Computed values

Within r²SCAN+rVV10//rev-vdW-DF2, SiH2CH3* → CH3* + SiH2* on the Si-terminated ZrSi2(021) surface (c < a < b) (remark: not checked against measurements) is found to have a surface reaction energy ΔE, each adsorbate in its own cell of -0.32 eV.

Within DD-r²SCAN, the Mo_Ga defect in gallium arsenide (net spin 1 μB at charge 0 and 0 μB at charge -1) (remark: the spin is unsure; such values missed their lab check) is found to have a ΔE_rel at q = 0, initial geometry q = -1 of 0.07 eV, a Huang-Rhys parameter for charge state 0, from the relaxed geometry of charge state -1 of 3.0, an effective phonon energy at charge 0, 0/-1 configuration coordinate of 20 meV, a ΔE_rel at q = -1, initial geometry q = 0 of 0.07 eV, a Huang-Rhys parameter for charge state -1, from the relaxed geometry of charge state 0 of 3.0 and an effective phonon energy at charge -1, 0/-1 configuration coordinate of 21 meV.

Within r²SCAN+rVV10//rev-vdW-DF2, CO loss from RhCl(CO)* to give RhCl* and CO* on Rh(211) with a pre-existing adlayer of 5.6 CO per nm² (1.07 nm² cell) (remark: this method puts whole depositions too far uphill; an adsorbed state may be short-lived; the slab's lower magnetic state isn't used) is found to have a surface reaction energy ΔE, each adsorbate in its own cell of -0.01 eV.

The ligand transfer F* + AlCl(CH3)2 → Cl* + AlF(CH3)2, which hands Cl to a top Cd atom (originally bonded to 7 F) on CdF2(111) (1.50 nm² cell) was studied in r²SCAN+rVV10, where its d(Cl–Cd) of the new bond in the product equals 2.67 Å.

Within r²SCAN+rVV10, one F atom on free-standing monolayer h-BN with a Stone–Wales defect (the relaxed defect's two sides differ, and one is called the upper, at the transition state for passing through) (remark: bonds of the sheet break open; the atom heals the defect) is found to have a guest height above the sheet's central plane of 0.03 Å, a Bader charge q on the F atom of -0.90 e, an atomic magnetic moment of F, integrated over the PAW sphere of 0.02 μB, a closest F···B contact distance between guest and sheet of 1.33 Å, a largest shift in position of a sheet atom of 1.03 Å and a distortion energy of the sheet of 4.45 eV.

Within r²SCAN ΔSCF on r²SCAN+rVV10 geometries, an O atom (bonded to Mo, and to 3 Mo of the surface) of intact adsorbed MoOCl4 on Mo(110)-(2×1)-O (θ = 1/2, 3-fold hollow sites) (coverage 0.89 per nm²) (remark: not checked against measurements; partly dissociated, with a bond stretched by over 18%; at best metastable, as a reacted form is lower) is found to have a BE(O 1s) + Φ(adsorbate-free surface) − BE(O 1s, O bonded to Mo in MoOCl4 gas) of -3.36 eV, an O 1s BE shift, initial-state part (adsorbate-free surface WF added, reference: O bonded to Mo in gas-phase MoOCl4) of -1.03 eV and an O 1s BE shift due to final-state effects, referenced to O bound to Mo in MoOCl4 vapor (WF of the adsorbate-free surface added to the BE) of -2.33 eV.

one Cl atom on free-standing monolayer h-BN with a four-atom hole (one N and its three neighbours) whose 6 rim atoms are replaced by O (where it lands) was studied in RPBE-D3(0) on r²SCAN+rVV10 geometries, where its total m_spin equals 1 μB.

The band of the Hf-O stretch of OH bonded to two Hf (mixed with the antisymmetric W-F stretch of F bonded to Hf and W; antisymmetric Hf-O stretch of O bonded to three Hf and W; the lower in wavenumber of 2 such; one mode per cell) at the reacting site after the step O-H* + WF6 → O-WF5* + HF on hydroxylated (-111)-oriented monoclinic HfO2 surface with 2.3 × 10¹⁴ terminal and 2.3 × 10¹⁴ bridging OH per cm² (1.3 nm² cell) was studied in r²SCAN+rVV10 (remark: not checked against measurements; other bonds also changed, which the equation doesn't show; the product may have lower forms; less sure, as it couples to atoms that were held), where its out-of-plane IR intensity per cell equals 0.1 km/mol.

Within r²SCAN+rVV10, polar orthorhombic HfO2 (space group Pca2_1) with 6.25% of the cations replaced by Y and 6.25% by V (stress-free, one quasi-random Hf28Y2V2O64 cell, lowest unconstrained path found for polarization reversal in 32 formula units) (remark: the saddle is unconfirmed) is found to have a volume per cation at the transition state of 33.63 Å3 and a calculated bandgap energy (at the transition state) of 2.37 eV.

An O atom (of a hydroxyl; neighbours Ga at 1.93 Å (which has 4 O), Zn at 1.98 Å (4 O), In at 2.43 Å (6 O); H at 0.985 Å; 0.99 Å from the defect) at an O vacancy holding two H (charge +2; as one H on metal and a hydroxyl; the missing O was bonded to 2 Ga and 1 Zn; nearest metals Ga at 1.6 Å, Zn at 2.7 Å, Ga at 2.8 Å, Ga at 2.8 Å and Ga at 3.1 Å) in a-In–Ga–Zn–O with cation ratio In:Ga:Zn = 1:2:1 was studied in HSE06 ΔSCF on r²SCAN geometries (remark: a learned potential made the glass; without the cell's charged background, about 0.2 eV higher per unit of positive charge), where its O 1s core-level binding energy shift relative to the O average in the defect-free film equals 1.88 eV.

Within DD-RSH-CAM, the Zn_Dy defect in dysprosium oxide (space group Ia-3, no. 206) (on the 8a site with 6 O neighbours at a mean 2.28 Å) (remark: a lower state may be missing; a charge may not be stable; the host's gap may be too wide; this method missed its lab check; 4f levels left out) is found to have a (3-/-) CTL above the VBM of 6.67 eV and a (3-/-) CTL below the CBM of 0.06 eV.

A Ga atom (with a share of the trapped electrons; neighbours O at 1.85, 1.90 and 1.94 Å; nearest metal Ga at 2.41 Å; 1.57 Å from the defect) at an O vacancy (charge 0; the missing O was bonded to 2 Ga and 1 Zn; nearest metals Ga at 1.4 Å, Ga at 1.6 Å, Zn at 2.3 Å, Ga at 2.8 Å and Ga at 3.2 Å) in a-Ga-Zn-O (cation ratio Ga:Zn = 5:1) was studied in DFT-r2SCAN (remark: a learned potential made the glass), where its excess s-electron population in the atomic sphere over that of the same atom in the absence of the defect equals 0.10.

Within DFT-HSE06, the (Va_Ga + Be_Ga) complex in gallium nitride (charge -1, spin 3/2, about C1 symmetry, nucleus: N with 3 Ga at 1.92 to 1.93 Å, 3.62 Å from the atom with the most spin, mean of 2 alike) is found to have a ¹⁴N A-tensor eigenvalue of smallest magnitude of -0.45 MHz, an intermediate-magnitude principal value of the ¹⁴N hyperfine tensor of -0.48 MHz, a largest-magnitude principal component of the nitrogen-14 hyperfine interaction of 36.9 MHz and a core-polarization correction to the ¹⁴N Fermi-contact hyperfine coupling of -12.7 MHz.

Within DFT-HSE06, the Pd_C defect in silicon carbodiimide nitride (space group Aea2, no. 41) (with the pure elements as reservoirs) (remark: a hybrid suits this metal reservoir poorly; not checked against measurements) is found to have a ΔHf (EF = E_VBM + Eg/2) of 6.13 eV, a thermodynamically stable charge state at EF = E_VBM + Eg/2 of -1 e, a ΔEf(q = +2) with the Fermi energy at the VBM of 4.36 eV, a ΔEf(q = +1) with the Fermi energy at the VBM of 5.01 eV, a ΔEf(q = 0) with the Fermi energy at the VBM of 6.17 eV and a ΔEf(q = -1) with the Fermi energy at the VBM of 9.02 eV.

Within LAK on r²SCAN geometries, P42/mnm SnO2 with [Se_Sn] = 1.1×10²¹ cm⁻³ (4.17% of Sn sites) (periodic array of neutral dopants, at the undoped r2SCAN lattice, no spin-orbit coupling) (remark: not checked against measurements) is found to have a conduction band velocity normalized to the undoped band's at the level one electron per dopant would reach (corrected for the dopant array's band folding) of 0.91, a fraction of spectral weight remaining in the unfolded conduction band at the one-electron-per-dopant filling level of 86 %, a Se character of the conduction band at the Fermi level corresponding to one electron per dopant of 2.7 % and a projection of the pristine host conduction band onto the atom the dopant replaces, at the Fermi energy assuming one electron per dopant of 2.3 %.

polar orthorhombic Hf0.5Zr0.5O2 (space group Pca2_1) with 6.25% of the cations replaced by Ga and 6.25% by P (stress-free, one quasi-random Hf14Zr14Ga2P2O64 cell) was studied in r²SCAN+rVV10, where its average effective coordination number of Ga equals 4.6, its mean bond length at Ga sites equals 1.931 Å, its average effective coordination number of Hf equals 6.4, its mean bond length at Hf sites equals 2.117 Å, its average effective coordination number of Zr equals 6.4 and its mean bond length at Zr sites equals 2.133 Å.